Computed values

Task: estimate the optB88-vdW//rev-vdW-DF2 result for Si3H8* + Cl* → SiH3SiH2SiH2* + HCl* over the Co/Si-terminated (100) face of CoSi at an initial Cl coverage of 8.5 nm⁻² (1.17 nm² cell) (remark: the same calculation in rev-vdW-DF2 missed its lab check on clean surfaces' barriers; the surface itself rearranges; it may split as it lands; the layer rearranges into a higher form than its reference, and a lower one may exist; the barrier may be too high, as the path starts above the reactants' lowest state).
Answer: transition-state energy relative to the separately adsorbed reactants 2.25 eV

Task: estimate the rev-vdW-DF2 result for the reaction HI* + O* → OH* + I* on Si-terminated HfSi(210) (axes b < c < a) (remark: this method missed its lab check).
Answer: transition-state energy relative to the separately adsorbed reactants 0.30 eV